Q: What does r2SCAN give for Y8Ni2Ru [C2/m, no. 12]?
A: The plasma frequency ω_p is 2.36 eV, the v_F,rms is 2.39 ×10⁵ m/s, the ρ_0λ product is 22.3 ×10⁻¹⁶ Ω m², the lowest plasma frequency ω_p is 1.80 eV, the ħω_p (max) is 3.08 eV and the ρλ along the most favorable axis is 13.5 ×10⁻¹⁶ Ω m².

Task: estimate the r2SCAN result for Ca4GaSi3 [Pmm2, no. 25].
Answer: atomic volume 24 Å^3/atom

Q: What does r2SCAN+rVV10 give for SbF5 [C2/c, no. 15]?
A: The shear elastic modulus is 16.6 GPa, the Young's modulus is 39.7 GPa, the Poisson's ratio (μ) is 0.20, the density is 4.49 g/cm³, the bulk modulus under hydrostatic loading is 19.1 GPa and the universal anisotropy index A^U is 2.1.

Task: estimate the r2SCAN shifted to the HSE06 gap result for Li3ErSc2Se6 [C2/m, no. 12].
Answer: refractive index at 589 nm normal to the ab plane 2.62, refractive index n_b at 589 nm 2.86 and refractive index along the a axis at 589 nm 2.86

Q: What does r2SCAN give for Ir-193 Mossbauer data on Y4IrPd2 [R-3m, no. 166]?
A: The iridium isomer shift referenced to metallic iridium is 2.01 mm/s.

Task: estimate the r2SCAN result for HfMn2Al5 [I4/mmm].
Answer: calculated bandgap energy 0.0 eV

Q: What does r2SCAN give for Zr2GeSb [R-3m, no. 166]?
A: The B_0 is 106 GPa.

Q: What does r2SCAN+U give for Co2As2O7 [Cm]?
A: The As–O nearest-neighbor distance is 1.67 Å and the Co–O nearest-neighbor distance is 2.04 Å.